Simulation summary

Within r2SCAN ΔSCF on r2SCAN+rVV10 geometries, a C atom (in C2H6Al; bonded to 3 H and Al; one of 2 alike) of reacted AlMe3 (split into C2H6Al (on Si) and CH3 (on Si)) on bare Si(111) reconstructed 2×2 with adatoms and rest atoms (adsorbate coverage of 0.65 per nm²) (remark: not checked against measurements; the real surface's full reconstruction is left out; other products may be lower) is found to have a core-level C 1s binding-energy shift (relative to C bonded to 3 H and Al in gaseous AlMe3) of -1.91 eV, an initial-state part of the C 1s shift (relative to C bonded to 3 H and Al in gaseous AlMe3) of -0.01 eV and a final-state (screening) part of the C 1s shift (relative to C bonded to 3 H and Al in gaseous AlMe3) of -1.90 eV.
Within HSE06 on r2SCAN geometries, an O atom (bonded to 3 Ga; 3.95 Å from the defect) at an O vacancy with one H 3.0 Å away (charge -1; as H on metal; the missing O was bonded to 3 Ga; the metals nearest to the vacant site are Ga at 1.0 Å, Ga at 1.8 Å, Ga at 2.5 Å, Ga at 3.0 Å and Ga at 3.2 Å) in Ga₂O₃ in the amorphous phase (remark: such values missed their lab check; a learned potential made the glass; metals trap two of the electrons; includes a lasting rearrangement of the glass) is found to have a quadrupole coupling C_Q of ¹⁷O of 5.37 MHz.
Within rev-vdW-DF2, the reaction cyclo[C(CH2CH3)CH2CH2CHCH]* → EtCpH* + H* on Al/Ru-terminated RuAl(110) (EtCpH: 1-ethylcyclopentadiene) (remark: this method missed its lab check) is found to have an activation barrier from the adsorbed reactant of 0.21 eV.
Within r2SCAN with semicore states, an In atom (bonded to 6 O at 2.08 to 2.39 Å) in In₂O₃ in the amorphous phase (pristine structure from quench run 5) (remark: such values missed their lab check, which had only other elements; a learned potential made the glass) is found to have a quadrupole coupling C_Q of ¹¹⁵In of 121 MHz.
A defect pair of a Ti-for-Hf substitution and a S-for-O substitution in baddeleyite-type HfO₂ (charge -1, spin 1/2, on the O site with 3 Hf at a mean 2.08 Å, about C1 symmetry, nucleus: O with 1 Ti at 2.12 Å and 3 Hf at 2.14 to 2.25 Å, 2.12 Å from the atom with the most spin) was studied in DD-PBE0 on HSE06 geometries, where its isotropic ¹⁷O hyperfine coupling a equals 1.52 MHz, its axial ¹⁷O hyperfine coupling b (A∥ = a + 2b) equals -2.14 MHz, its quadrupole coupling eQVzz/h of ¹⁷O equals -0.79 MHz and its net spin on the atom (in its Voronoi cell) equals 0.018 electrons.
SiH₂CH₃ on Si-terminated TaSi₂(10-12) with 11.8 preadsorbed Si atoms per nm² (supercell area of 1.53 nm²) was studied in RPBE//rev-vdW-DF2 (remark: the same calculation in rev-vdW-DF2 missed its lab check on clean surfaces), where its formation energy (against CH4(g), SiH4(g) and H2(g)) equals -0.17 eV and its change in adsorption energy from the clean surface (positive if weaker) equals -0.13 eV.
Mg-substituted rocksalt BaO (2 Mg_Ba per 16-f.u. cell) (monoclinic Cm, one special quasirandom structure, stress-free, pseudocubic axes a ≤ b ≤ c) was studied in r2SCAN+rVV10 (remark: not checked against measurements), where its lattice constant a equals 5.451 Å, its lattice constant b equals 5.451 Å, its lattice constant c equals 5.476 Å, its volume per formula unit equals 40.66 Å³ and its largest deviation of a cell angle from 90° equals 1.0 degrees.
Within rev-vdW-DF2//r2SCAN+rVV10, the reaction Pd(Me2amd)* + Cl* + H(Me2amd)(g) → Pd(Me2amd)2* + HCl(g) (Me2amd = N,N'-dimethylacetamidinate) at a top Pd atom (originally bonded to 4 Cl) on α-PdCl₂(110) (1.55 nm² supercell) (remark: not checked against measurements) is found to have a reaction energy of the ligand's uptake of 0.14 eV.
Within PBEsol, Ge at the Cu/TaN coincidence phase boundary, (111) plane of Cu against the N-terminated (0001) plane of WC-type TaN (A = 0.66 nm² per solute, coincidence lattice of 4:3 surface meshes, azimuthal rotation 30°, TaN strained by -0.6% and -0.6%) (remark: the same calculation in r2SCAN missed its lab check; an idealized interface, with no sites tried inside the TaN; the fracture surfaces are metastable) is found to have a Rice-Wang change in the work of separation per solute atom (negative if embrittling) (solute on the TaN fracture surface) of -1.12 eV.
a 3-atom Mo nanocluster on the (101) face of α-cristobalite SiO₂ carrying 2.4 Me3SiO groups/nm² and 2.4 OH groups/nm² was studied in r2SCAN+rVV10 (remark: this method missed its lab check; reactions weren't searched for, so a lower one may exist), where its energy of a form that breaks surface bonds, relative to the lowest intact form equals -2.48 eV.
Ag on Zn's site next to a vacancy of O in wurtzite ZnO (P63mc) (charge 0, spin 1/2, about Cs symmetry, nucleus: Zn with 3 O at 1.94 to 1.95 Å, 2.77 Å from the atom with the most spin, mean of 2 alike) was studied in r2SCAN on HSE06 geometries (remark: this charge is never the stable one; the isotropic part lacks core polarization), where its isotropic ⁶⁷Zn hyperfine coupling a equals 63.6 MHz and its axial ⁶⁷Zn hyperfine coupling b (A∥ = a + 2b) equals 6.17 MHz.
Within r2SCAN-D4/SMD//B3LYP-D4, Si-N bond breaking by OH⁻(aq) in SiCN modeled as a Si(OH)₃-N(CH₃)SiH₃ cluster (extra explicit waters: 3, etchant: 1 M, mechanism: associative) (remark: this method missed its lab check) is found to have a Gibbs energy of the product complex relative to the separated reactants (25 °C) of -53.6 kJ/mol.